Simulation summary

Formula, Space group, Case, Functional, Remark, Theoretical smallest direct gap [eV]
trigonal Nb3SBr7, #156, "2D sheet, 3 ML", r2SCAN+D3(BJ), doubtful: the gap is so narrow that the bands may be crossed or inverted, 0.026
monoclinic GaRhSe3, #11, "2D sheet, 2 ML", rVV10, -, 0.683
cubic MgBa2SeO6(110), #225, 5.6 Å thick film, HSE06, -, 2.982
CaLaCuTe3, P21/m, -, TASK, -, 1.188